DFT results

Al4Mo2NbTi3 (P1)
functional: r2SCAN
DOS within ~0.4 eV of E_F: 0.711 states/eV per atom
ΔH_mix relative to Ti2MoAl2 (C2/m) and Nb2MoAl2 (C2/m): 1.929 meV per atom

TaNb2W6Al3 (Immm)
functional: HSE06
remark: doubtful: it relaxed to a cell whose proportions differ from the given one's by over 8%
enthalpy of formation: 0.16 eV/atom

BaO6PbSn2 (P4/mmm)
functional: r2SCAN
theoretical band gap E_g: 1.89 eV

(100) GaIn2N5Sc2 surface (C2/m), thickness t = 4.6 Å
functional: HSE12+SOC
remark: doubtful: it includes the strain energy of another functional's geometry
surface energy γ: 2.92 J/m²

(001) GaH2K surface (Cmcm), thickness t = 13.5 Å
functional: HISS
conduction band minimum below the vacuum level: 2.53 eV

D022 vanadium trialuminide (I4/mmm)
functional: OFR2
remark: doubtful: the average over energy may be far from the value at the Fermi level itself, and can even change the other way
DOS within ~0.4 eV of E_F: 0.269 states/eV per atom

As3GeLa2Pd4 (C222)
functional: SG4
DOS within ~0.4 eV of E_F: 0.436 states/eV per atom

Co4Ge2Hf3Si2 (Immm)
functional: r2SCAN
DOS within ~0.4 eV of E_F: 0.591 states/eV per atom

Al5W (P-1), neutral tungsten-on-aluminum antisite (next to 9 Al and 3 W), W-rich limit, 36-atom supercell
functional: PBEsol
E_form: 0.57 eV

Al3La9O2 (P-3m1), fluorine incorporated on the oxygen sublattice, 1 out of 4
functional: PBEsol
DOS within ~0.4 eV of E_F: 0.973 states/eV per atom

GeO8Sn2Zn2 (C2/m)
functional: PBEsol
cell parameter a: 11.12 Å
lattice parameter b: 3.129 Å
c: 10.42 Å
density ρ: 5.562 g/cm³
avg. NN distance r_NN: 1.946 Å
β angle of the conventional unit cell: 110.5 °

BeP2 (beryllium diphosphide) (C2/c), tellurium incorporated on the phosphorus sublattice (site 1 of 5), 1 out of 16
functional: vdW-DF2
remark: doubtful: it includes the strain energy of another functional's geometry
substitution energy E_sub: 2.16 eV

ScRhNiZn (F-43m), Co substituting for Ni, 1 in 8
functional: optPBE-vdW
substitution energy E_sub: 0.27 eV

(110) AgLaY4 surface (P4/mmm), thickness t = 10.1 Å
functional: HISS+SOC
theoretical band gap E_g: 0.00 eV

(100) MgPt2SrZn surface (I-4m2), thickness t = 8.3 Å
functional: PBEsol
workfunction: 3.54 eV

Ca3Al2O6 (C3A) (I4/mmm), (101) facet, thickness t = 3.6 Å
functional: HSE06
ionization potential: 6.47 eV

Ca2Ga6Y, thin (10-10)-oriented layer, t_film ≈ 13 Å, surface ∥ parent {11-20}_hex
functional: TASK
DOS within ~0.2 eV of E_F: 0.389 states/eV per atom

InPd2Th2 (P4/mbm), neutral thorium-on-palladium antisite, relative to the pure elements, supercell of 30 atoms
functional: HSE06
remark: doubtful: it includes the strain energy of another functional's geometry
E_form: 4.29 eV

PtRhRu3 (P3m1), gallium incorporated on the platinum sublattice (next to 6 Pt, 3 Rh and 3 Ru), 25% Ga-doped
functional: HSE06
DOS within ~0.4 eV of E_F: 0.747 states/eV per atom

Sc5As3Se3 (Pmm2)
functional: r2SCAN
remark: doubtful
direction-averaged hole mass m_h (harmonic mean): 1.741 m₀

Hf2N2NbTa (P4mm)
functional: r2SCAN+SOC
V/N: 14.1 Å³ per atom

(101) AuPb3 surface (I-42m), thickness t = 8.0 Å
functional: PBEsol
surface energy γ: 0.48 J/m²

Ca4IrCu (C2/c), (001) surface, 10.6 Å film
functional: r2SCAN+D3(BJ)-ATM+SOC
workfunction: 2.73 eV

CuPt7 (Fm-3m), lead incorporated on the copper sublattice, 1 out of 4
functional: optB86b-vdW
DOS within ~0.4 eV of E_F: 1.131 states/eV per atom

ordered CdS0.8Se0.2 (R-3m), neutral cadmium monovacancy (site 1 of 3), relative to the pure elements, supercell of 30 atoms
functional: PET-MAD-S 1.6 (machine-learned potential)
E_form: 2.85 eV

Ag2In2S3Te (C2)
functional: r2SCAN
density ρ: 5.208 g/cm³
avg. NN distance r_NN: 2.544 Å
cell parameter a: 13.08 Å
lattice parameter b: 5.976 Å
c: 6.110 Å
β angle of the conventional unit cell: 116.7 °

BaScTe3 (C2/m)
functional: PET-OMAD-S+D3(BJ) (machine-learned potential)
V/N: 33.4 Å³ per atom

AsAuTe (Pca2_1)
functional: rVV10
enthalpy of formation: -0.01 eV/atom

Mo3ReS6Te2 (P1), arsenic incorporated on the sulfur sublattice (site 6 of 6), 1 out of 12
functional: r2SCAN+D3(BJ)
cell parameter a: 3.245 Å
lattice parameter b: 5.609 Å
c: 13.44 Å
average distance from the impurity site to the 3 nearest atoms: 2.544 Å
atomic volume change ΔΩ/Ω_0: 0.448 %

La2Sc2Sb2P (I4/mmm)
functional: r2SCAN-L
DOS within ~0.2 eV of E_F: 0.923 states/eV per atom

Y8Ge3SbTe4 (R-3m), neutral Te-on-Ge antisite, 32-atom cell
functional: r2SCAN+SOC
DOS within ~0.4 eV of E_F: 0.265 states/eV per atom

pyrite-type ruthenium oxide, lutetium incorporated on the ruthenium sublattice, 1 out of 8
functional: vdW-DF-cx
DOS within ~0.4 eV of E_F: 0.602 states/eV per atom